Relaxed structures from a DFT study of CoAl (Pm-3m); in shear on (123) along [-1-11]

They can include metastable forms, forms that only their symmetry keeps from distorting, and reference structures, such as a clean host or a free molecule. Many lattices were held, and may come from another functional.

The crystal (CoAl), relaxed in r2SCAN with its shear strain held at 1.4% and its other strains free:
{"group": "P-1", "cell": {"a": 2.807, "b": 2.812, "c": 2.841, "alpha": 90.17, "beta": 90.08, "gamma": 90.27}, "sites": [["Al", "1h", 0.5, 0.5, 0.5], ["Co", "1a", 0, 0, 0]]}

The crystal (CoAl), relaxed in r2SCAN with its shear strain held at 3.5% and its other strains free:
{"group": "P-1", "cell": {"a": 2.788, "b": 2.8, "c": 2.875, "alpha": 90.38, "beta": 90.16, "gamma": 90.64}, "sites": [["Al", "1h", 0.5, 0.5, 0.5], ["Co", "1a", 0, 0, 0]]}

The crystal (CoAl), relaxed in r2SCAN with its shear strain held at 7% and its other strains free:
{"group": "P-1", "cell": {"a": 2.758, "b": 2.779, "c": 2.935, "alpha": 90.64, "beta": 90.2, "gamma": 91.22}, "sites": [["Al", "1h", 0.5, 0.5, 0.5], ["Co", "1a", 0, 0, 0]]}

The crystal (CoAl), relaxed in r2SCAN with its shear strain held at 10.5% and its other strains free:
{"group": "P-1", "cell": {"a": 2.731, "b": 2.756, "c": 2.998, "alpha": 90.81, "beta": 90.17, "gamma": 91.78}, "sites": [["Al", "1h", 0.5, 0.5, 0.5], ["Co", "1a", 0, 0, 0]]}

The crystal (CoAl), relaxed in r2SCAN with its shear strain held at 14% and its other strains free:
{"group": "P-1", "cell": {"a": 2.706, "b": 2.734, "c": 3.063, "alpha": 90.92, "beta": 90.08, "gamma": 92.33}, "sites": [["Al", "1h", 0.5, 0.5, 0.5], ["Co", "1a", 0, 0, 0]]}

The crystal (CoAl), relaxed in r2SCAN with its shear strain held at 17.5% and its other strains free:
{"group": "P-1", "cell": {"a": 2.682, "b": 2.712, "c": 3.129, "alpha": 89.01, "beta": 89.94, "gamma": 87.09}, "sites": [["Al", "1h", 0.5, 0.5, 0.5], ["Co", "1a", 0, 0, 0]]}

The crystal (CoAl), relaxed in r2SCAN with its shear strain held at 21% and its other strains free:
{"group": "P-1", "cell": {"a": 2.66, "b": 2.691, "c": 3.194, "alpha": 88.98, "beta": 89.78, "gamma": 86.42}, "sites": [["Al", "1h", 0.5, 0.5, 0.5], ["Co", "1a", 0, 0, 0]]}

The crystal (CoAl), relaxed in r2SCAN with its shear strain held at 24.5% and its other strains free:
{"group": "P-1", "cell": {"a": 2.641, "b": 2.67, "c": 3.26, "alpha": 88.98, "beta": 89.59, "gamma": 85.73}, "sites": [["Al", "1h", 0.5, 0.5, 0.5], ["Co", "1a", 0, 0, 0]]}

The crystal (CoAl), relaxed in r2SCAN with its shear strain held at 31.5% and its other strains free:
{"group": "P-1", "cell": {"a": 2.605, "b": 2.632, "c": 3.386, "alpha": 88.99, "beta": 89.2, "gamma": 84.05}, "sites": [["Al", "1h", 0.5, 0.5, 0.5], ["Co", "1a", 0, 0, 0]]}

The crystal (CoAl), relaxed in r2SCAN with its shear strain held at 35% and its other strains free:
{"group": "P-1", "cell": {"a": 2.592, "b": 2.617, "c": 3.443, "alpha": 89.02, "beta": 89.0, "gamma": 82.77}, "sites": [["Al", "1h", 0.5, 0.5, 0.5], ["Co", "1a", 0, 0, 0]]}

The crystal (CoAl), relaxed in r2SCAN with its shear strain held at 28% and its other strains free:
{"group": "P-1", "cell": {"a": 2.621, "b": 2.65, "c": 3.325, "alpha": 89.0, "beta": 89.41, "gamma": 85.02}, "sites": [["Al", "1h", 0.5, 0.5, 0.5], ["Co", "1a", 0, 0, 0]]}

The crystal (CoAl), relaxed in PBEsol with its shear strain held at 1.4% and its other strains free:
{"group": "P-1", "cell": {"a": 2.81, "b": 2.816, "c": 2.846, "alpha": 90.15, "beta": 90.06, "gamma": 90.23}, "sites": [["Al", "1h", 0.5, 0.5, 0.5], ["Co", "1a", 0, 0, 0]]}

The crystal (CoAl), relaxed in PBEsol with its shear strain held at 3.5% and its other strains free:
{"group": "P-1", "cell": {"a": 2.792, "b": 2.802, "c": 2.882, "alpha": 90.32, "beta": 90.13, "gamma": 90.55}, "sites": [["Al", "1h", 0.5, 0.5, 0.5], ["Co", "1a", 0, 0, 0]]}

The crystal (CoAl), relaxed in PBEsol with its shear strain held at 7% and its other strains free:
{"group": "P-1", "cell": {"a": 2.762, "b": 2.78, "c": 2.944, "alpha": 90.54, "beta": 90.17, "gamma": 91.04}, "sites": [["Al", "1h", 0.5, 0.5, 0.5], ["Co", "1a", 0, 0, 0]]}

The crystal (CoAl), relaxed in PBEsol with its shear strain held at 10.5% and its other strains free:
{"group": "P-1", "cell": {"a": 2.734, "b": 2.756, "c": 3.008, "alpha": 90.7, "beta": 90.15, "gamma": 91.53}, "sites": [["Al", "1h", 0.5, 0.5, 0.5], ["Co", "1a", 0, 0, 0]]}

The crystal (CoAl), relaxed in PBEsol with its shear strain held at 14% and its other strains free:
{"group": "P-1", "cell": {"a": 2.708, "b": 2.733, "c": 3.073, "alpha": 90.8, "beta": 90.07, "gamma": 92.08}, "sites": [["Al", "1h", 0.5, 0.5, 0.5], ["Co", "1a", 0, 0, 0]]}

The crystal (CoAl), relaxed in PBEsol with its shear strain held at 17.5% and its other strains free:
{"group": "P-1", "cell": {"a": 2.684, "b": 2.711, "c": 3.14, "alpha": 89.14, "beta": 89.96, "gamma": 87.4}, "sites": [["Al", "1h", 0.5, 0.5, 0.5], ["Co", "1a", 0, 0, 0]]}

The crystal (CoAl), relaxed in PBEsol with its shear strain held at 21% and its other strains free:
{"group": "P-1", "cell": {"a": 2.661, "b": 2.687, "c": 3.209, "alpha": 89.14, "beta": 89.83, "gamma": 86.95}, "sites": [["Al", "1h", 0.5, 0.5, 0.5], ["Co", "1a", 0, 0, 0]]}

The crystal (CoAl), relaxed in PBEsol with its shear strain held at 24.5% and its other strains free:
{"group": "P-1", "cell": {"a": 2.639, "b": 2.665, "c": 3.276, "alpha": 89.12, "beta": 89.68, "gamma": 86.42}, "sites": [["Al", "1h", 0.5, 0.5, 0.5], ["Co", "1a", 0, 0, 0]]}

The crystal (CoAl), relaxed in PBEsol with its shear strain held at 28% and its other strains free:
{"group": "P-1", "cell": {"a": 2.619, "b": 2.645, "c": 3.341, "alpha": 89.11, "beta": 89.49, "gamma": 85.72}, "sites": [["Al", "1h", 0.5, 0.5, 0.5], ["Co", "1a", 0, 0, 0]]}

The crystal (CoAl), relaxed in PBEsol with its shear strain held at 31.5% and its other strains free:
{"group": "P-1", "cell": {"a": 2.602, "b": 2.628, "c": 3.403, "alpha": 89.07, "beta": 89.27, "gamma": 84.8}, "sites": [["Al", "1h", 0.5, 0.5, 0.5], ["Co", "1a", 0, 0, 0]]}

The crystal (CoAl), relaxed in PBEsol with its shear strain held at 38.5% and its other strains free:
{"group": "P-1", "cell": {"a": 2.577, "b": 2.6, "c": 3.512, "alpha": 89.0, "beta": 88.76, "gamma": 82.08}, "sites": [["Al", "1h", 0.5, 0.5, 0.5], ["Co", "1a", 0, 0, 0]]}

The crystal (CoAl), relaxed in PBEsol with its shear strain held at 42% and its other strains free:
{"group": "P-1", "cell": {"a": 2.569, "b": 2.591, "c": 3.561, "alpha": 88.89, "beta": 88.49, "gamma": 80.39}, "sites": [["Al", "1h", 0.5, 0.5, 0.5], ["Co", "1a", 0, 0, 0]]}

The crystal (CoAl), relaxed in PBEsol with its shear strain held at 35% and its other strains free:
{"group": "P-1", "cell": {"a": 2.588, "b": 2.613, "c": 3.459, "alpha": 89.04, "beta": 89.03, "gamma": 83.54}, "sites": [["Al", "1h", 0.5, 0.5, 0.5], ["Co", "1a", 0, 0, 0]]}

The crystal (CoAl), relaxed in RPBE with its shear strain held at 1.4% and its other strains free:
{"group": "P-1", "cell": {"a": 2.859, "b": 2.865, "c": 2.896, "alpha": 90.14, "beta": 90.07, "gamma": 90.22}, "sites": [["Al", "1h", 0.5, 0.5, 0.5], ["Co", "1a", 0, 0, 0]]}

The crystal (CoAl), relaxed in RPBE with its shear strain held at 3.5% and its other strains free:
{"group": "P-1", "cell": {"a": 2.84, "b": 2.851, "c": 2.932, "alpha": 90.31, "beta": 90.13, "gamma": 90.53}, "sites": [["Al", "1h", 0.5, 0.5, 0.5], ["Co", "1a", 0, 0, 0]]}

The crystal (CoAl), relaxed in RPBE with its shear strain held at 7% and its other strains free:
{"group": "P-1", "cell": {"a": 2.809, "b": 2.828, "c": 2.995, "alpha": 90.53, "beta": 90.17, "gamma": 91.02}, "sites": [["Al", "1h", 0.5, 0.5, 0.5], ["Co", "1a", 0, 0, 0]]}

The crystal (CoAl), relaxed in RPBE with its shear strain held at 10.5% and its other strains free:
{"group": "P-1", "cell": {"a": 2.781, "b": 2.804, "c": 3.061, "alpha": 90.69, "beta": 90.15, "gamma": 91.5}, "sites": [["Al", "1h", 0.5, 0.5, 0.5], ["Co", "1a", 0, 0, 0]]}

The crystal (CoAl), relaxed in RPBE with its shear strain held at 14% and its other strains free:
{"group": "P-1", "cell": {"a": 2.755, "b": 2.781, "c": 3.127, "alpha": 90.8, "beta": 90.07, "gamma": 92.03}, "sites": [["Al", "1h", 0.5, 0.5, 0.5], ["Co", "1a", 0, 0, 0]]}

The crystal (CoAl), relaxed in RPBE with its shear strain held at 17.5% and its other strains free:
{"group": "P-1", "cell": {"a": 2.731, "b": 2.758, "c": 3.195, "alpha": 89.13, "beta": 89.95, "gamma": 87.43}, "sites": [["Al", "1h", 0.5, 0.5, 0.5], ["Co", "1a", 0, 0, 0]]}

The crystal (CoAl), relaxed in RPBE with its shear strain held at 21% and its other strains free:
{"group": "P-1", "cell": {"a": 2.707, "b": 2.734, "c": 3.265, "alpha": 89.12, "beta": 89.82, "gamma": 86.97}, "sites": [["Al", "1h", 0.5, 0.5, 0.5], ["Co", "1a", 0, 0, 0]]}

The crystal (CoAl), relaxed in RPBE with its shear strain held at 24.5% and its other strains free:
{"group": "P-1", "cell": {"a": 2.685, "b": 2.712, "c": 3.334, "alpha": 89.12, "beta": 89.67, "gamma": 86.46}, "sites": [["Al", "1h", 0.5, 0.5, 0.5], ["Co", "1a", 0, 0, 0]]}

The crystal (CoAl), relaxed in RPBE with its shear strain held at 28% and its other strains free:
{"group": "P-1", "cell": {"a": 2.665, "b": 2.692, "c": 3.401, "alpha": 89.09, "beta": 89.48, "gamma": 85.76}, "sites": [["Al", "1h", 0.5, 0.5, 0.5], ["Co", "1a", 0, 0, 0]]}

The crystal (CoAl), relaxed in RPBE with its shear strain held at 31.5% and its other strains free:
{"group": "P-1", "cell": {"a": 2.646, "b": 2.673, "c": 3.464, "alpha": 89.06, "beta": 89.26, "gamma": 84.91}, "sites": [["Al", "1h", 0.5, 0.5, 0.5], ["Co", "1a", 0, 0, 0]]}

The crystal (CoAl), relaxed in RPBE with its shear strain held at 38.5% and its other strains free:
{"group": "P-1", "cell": {"a": 2.622, "b": 2.646, "c": 3.576, "alpha": 88.98, "beta": 88.76, "gamma": 82.19}, "sites": [["Al", "1h", 0.5, 0.5, 0.5], ["Co", "1a", 0, 0, 0]]}

The crystal (CoAl), relaxed in RPBE with its shear strain held at 42% and its other strains free:
{"group": "P-1", "cell": {"a": 2.614, "b": 2.636, "c": 3.626, "alpha": 88.87, "beta": 88.47, "gamma": 80.52}, "sites": [["Al", "1h", 0.5, 0.5, 0.5], ["Co", "1a", 0, 0, 0]]}

The crystal (CoAl), relaxed in RPBE with its shear strain held at 35% and its other strains free:
{"group": "P-1", "cell": {"a": 2.633, "b": 2.659, "c": 3.521, "alpha": 89.02, "beta": 89.01, "gamma": 83.62}, "sites": [["Al", "1h", 0.5, 0.5, 0.5], ["Co", "1a", 0, 0, 0]]}
